formula & space group & case & theory & remark & result \\
\hline
tetragonal Ru$_{2}$Al$_{3}$ & I4/mmm & freestanding [100]-oriented nanowire, 0.75 nm in diameter,, 10 atoms per repeat, as Al6Ru4, 300 K, current along the wire & PBEsol + non-self-consistent spin-orbit coupling on rescaled r2SCAN geometries & not checked against measurements; functionals differ widely on its moments; run without spin, though it may be magnetic & ballistic conductance 5.54 G₀; G$_{ballistic}$/A 0.979 ×10¹⁵ S/m²; ballistic conductance per unit area relative to bulk 1.99; σ/σ$_{bulk}$ (same constant τ) 1.09 \\
cubic Ta & Im$\bar{3}$m & freestanding [111]-oriented nanowire, 1.97 nm in diameter,, 48 atoms per repeat, 300 K, current along the wire & r2SCAN & not checked against measurements; its moments are unsure; another spin state competes; the k-mesh may miscount a channel & ballistic conductance 25.9 G₀; G$_{ballistic}$/A 0.661 ×10¹⁵ S/m²; ballistic conductance per unit area relative to bulk 0.388; σ/σ$_{bulk}$ (same constant τ) 0.189 \\
tetragonal Mo$_{2}$N & I4$_{1}$/amd & freestanding [100]-oriented nanowire, 0.93 nm in diameter,, 24 atoms per repeat, as Mo16N8, 300 K, current along the wire & PBEsol + non-self-consistent spin-orbit coupling on rescaled r2SCAN geometries & not checked against measurements & Sharvin conductance at a Fermi-level offset of -0.2 eV 6.28 G₀; Sharvin conductance at a Fermi-level offset of -0.1 eV 5.02 G₀; Sharvin conductance at a Fermi-level offset of +0.1 eV 5.86 G₀; Sharvin conductance at a Fermi-level offset of +0.2 eV 3.73 G₀ \\
cubic TaC & Fm$\bar{3}$m & freestanding [100]-oriented nanowire, 0.44 nm in diameter,, 6 atoms per repeat, as Ta3C3, 300 K, current along the wire & PBEsol on rescaled r2SCAN geometries & not checked against measurements; very sensitive to the Fermi level & Sharvin conductance at a Fermi-level offset of -0.2 eV 1.00 G₀; Sharvin conductance at a Fermi-level offset of -0.1 eV 1.00 G₀; Sharvin conductance at a Fermi-level offset of +0.1 eV 1.94 G₀; Sharvin conductance at a Fermi-level offset of +0.2 eV 2.66 G₀ \\
cubic Nb$_{3}$Al & Pm$\bar{3}$n & freestanding [110]-oriented nanowire, 0.92 nm in diameter,, 28 atoms per repeat, as Al7Nb21, 300 K, current along the wire & PBEsol on rescaled r2SCAN geometries & not checked against measurements; functionals differ widely on its moments & ballistic conductance 1.28 G₀; G$_{ballistic}$/A 0.151 ×10¹⁵ S/m²; ballistic conductance per unit area relative to bulk 0.152; σ/σ$_{bulk}$ (same constant τ) 0.0430 \\
orthorhombic IrSi & Pnma & freestanding [001]-oriented nanowire, 0.86 nm in diameter,, 26 atoms per repeat, as Ir13Si13, 300 K, current along the wire & PBEsol + non-self-consistent spin-orbit coupling on rescaled r2SCAN geometries & not checked against measurements & ballistic conductance 2.31 G₀; G$_{ballistic}$/A 0.307 ×10¹⁵ S/m²; ballistic conductance per unit area relative to bulk 0.982; σ/σ$_{bulk}$ (same constant τ) 0.586 \\
cubic Al$_{2}$Sc & Fd$\bar{3}$m & freestanding [110]-oriented nanowire, 1.19 nm in diameter,, 33 atoms per repeat, as Al22Sc11, 300 K, current along the wire & RPBE on rescaled r2SCAN geometries & not checked against measurements & Sharvin conductance at a Fermi-level offset of -0.2 eV 5.21 G₀; Sharvin conductance at a Fermi-level offset of -0.1 eV 5.11 G₀; Sharvin conductance at a Fermi-level offset of +0.1 eV 3.24 G₀; Sharvin conductance at a Fermi-level offset of +0.2 eV 2.90 G₀ \\
cubic ScAl & Pm$\bar{3}$m & freestanding [110]-oriented nanowire, 0.45 nm in diameter,, 4 atoms per repeat, as Al2Sc2, 300 K, current along the wire & PBEsol on rescaled r2SCAN geometries & not checked against measurements; functionals differ widely on its moments & Sharvin conductance at a Fermi-level offset of -0.2 eV 3.02 G₀; Sharvin conductance at a Fermi-level offset of -0.1 eV 0.696 G₀; Sharvin conductance at a Fermi-level offset of +0.1 eV 0.768 G₀; Sharvin conductance at a Fermi-level offset of +0.2 eV 1.93 G₀ \\